Calculated properties

At the PBEsol level, InGa2 (Fd-3m) shows a density of states within about 0.2 eV of the Fermi level of 0.430 states/eV per atom.